Simulation summary

Q: What does LAK give for CsNiCl3-type cesium cadmium bromide (remark: doubtful)?
A: The harmonic average of the effective mass of holes over crystal directions is 1.073 mₑ.

Task: estimate the PET-OMat-S (machine-learned potential) result for MgVAsP (P-6m2) (2 + 2 superlattice).
Answer: ΔEf -0.42 eV/atom

Q: What does PET-OMAD-S (machine-learned potential) give for Zn4S2TeSe (I-42m)?
A: The cell volume per atom is 22.0 A^3/atom.

Q: What does LDA give for a 2D sheet of Cr2S2Se (two layers, turned 180°, S over Cr)?
A: The DOS within ~0.2 eV of EF is 0.759 states/eV per atom, the spin polarization around the Fermi energy is 23.98 % and the maximum atom-resolved spin moment is 1.915 μB.

Q: What does RPBE give for FePtNi2 (P2/m)?
A: The magnetic moment per atom is 1.17 μ_B/atom.

Q: What does LDA give for WReSe4 (P-6m2)?
A: The calculated Eg is 0.00 eV.

Q: What does LDA give for a 2D sheet of carbon (C) (two layers, parallel, C over a hollow)?
A: The bilayer E_bind per unit area is 0.505 J/m².

Task: estimate the PBE result for Li2AgAuPd2O4 (Pmm2) (1 + 1 superlattice).
Answer: crystallographic density Dx 7.692 g cm⁻³, mean nearest-neighbour distance 2.072 Å, lattice parameter a 3.006 Å, b lattice parameter 4.440 Å, c-axis length 9.633 Å and mean bond length at the Ag site for 2-fold coordination 2.243 Å

Task: estimate the PBE result for ordered Zr0.5Ti0.5N (P4/nmm) (2 + 2 superlattice).
Answer: DOS within ~0.4 eV of EF 0.400 states/eV per atom

Task: estimate the RPBE result for TaNbC (P3m1).
Answer: DOS within ~0.4 eV of EF 0.377 states/eV per atom

Task: estimate the r2SCAN result for RbLiSe (P4/nmm).
Answer: harmonic average of the effective mass of holes over crystal directions 0.986 mₑ

Q: What does PBE+D3(BJ) give for ordered SbTa0.5Nb0.5C2 (P3m1) (2 + 2 superlattice)?
A: The calculated Eg is 0.00 eV.